First-principles data

Compound & System & Theory & Mean electron effective mass [electron masses] \\
\hline
ordered PbSe0.5S0.5 & isolated sheet & r²SCAN & 0.16 \\